Simulation summary

Zn4Cu3Ag (R-3m)
functional: r²SCAN
DOS within ~0.4 eV of E_F: 0.258 states/eV per atom
ΔE_mix vs. Fd3̄m ZnAg and Fd3̄m ZnCu: 29.26 meV per atom